According to r²SCAN, RhIr2 (space group Immm) has an unscreened Drude plasma frequency ħω_p of 8.75 eV, a minimum unscreened plasma energy over polarizations of 8.38 eV, a plasmonic figure of merit −ε′/ε″ at 633 nm of 0.70, a total solar absorptance of an opaque surface of 19 %, a light transmittance τ_v of a 10 nm layer of 8 % and a hyperbolic bandwidth of 0.00 eV.
At the r²SCAN+rVV10 level, Y₄BiSe₃ (space group Cmmm, orthorhombic) shows an unscreened Drude plasma frequency ħω_p of 3.62 eV, a minimum unscreened plasma energy over polarizations of 3.26 eV, a lowest plasmon energy of 15.53 eV, a total solar absorptance of an opaque surface of 52 %, a light transmittance τ_v of a 10 nm layer of 60 % and a hyperbolic bandwidth of 0.00 eV.
At the r²SCAN level, RhZnIn (space group Cmcm) shows an unscreened Drude plasma frequency ħω_p of 5.57 eV, a minimum unscreened plasma energy over polarizations of 3.82 eV, a lowest plasmon energy of 13.46 eV, a plasmonic figure of merit −ε′/ε″ at 633 nm of 0.35, a total solar absorptance of an opaque surface of 41 % and a light transmittance τ_v of a 10 nm layer of 46 %.
At the r²SCAN level, Ti₄Ru₅Zn (space group P4/mmm, tetragonal) shows an unscreened Drude plasma frequency ħω_p of 4.65 eV, a minimum unscreened plasma energy over polarizations of 4.40 eV, a lowest plasmon energy of 11.49 eV, a total solar absorptance of an opaque surface of 44 %, a light transmittance τ_v of a 10 nm layer of 11 % and a hyperbolic bandwidth of 0.00 eV.